Calculated properties

MACE-MPA-0 (machine-learned potential) run on Sn2SiGeO8 in Immm finished: G_VRH = 113.0 GPa, aggregate Young's modulus Y (VRH) = 286.4 GPa, highest Γ-point phonon frequency of the simulation cell = 777.2 cm-1, ΔH_mix relative to SnGeO₄ (Cmmm) and SnSiO₄ (Cmmm) = 2.444 meV/atom
PBE+D3(BJ) run on Sb₄Se₃Te₂S in Pm, no. 6 finished: G_VRH = 23.69 GPa, aggregate Young's modulus Y (VRH) = 58.55 GPa, highest Γ-point phonon frequency of the simulation cell = 224.9 cm-1, ΔH_mix relative to Sb₄Se₃Te₃ (P2/m) and Sb₄Se₃S₃ (P2/m) = 16.09 meV/atom, Poisson's ratio (Hill) = 0.236
PET-OMAD-S (machine-learned potential) run on Ge4TeSe3 in R3m finished: G_VRH = 22.79 GPa, aggregate Young's modulus Y (VRH) = 56.85 GPa, C11 = 84.16 GPa, C12 = 24.55 GPa, C13 = 28.13 GPa, C33 = 36.12 GPa
SevenNet-0+D3(BJ) (machine-learned potential) run on Li₃PSe₃S in Cm, no. 8 finished: G_VRH = 5.07 GPa, aggregate Young's modulus Y (VRH) = 14.25 GPa, highest Γ-point phonon frequency of the simulation cell = 440.7 cm-1, ΔH_mix relative to Li₃PS₄ (I4̄2m) and Li₃PSe₄ (I4̄2m) = 1.835 meV/atom, Poisson's ratio (Hill) = 0.404, longitudinal acoustic velocity (polycrystalline average) = 3.143 km/s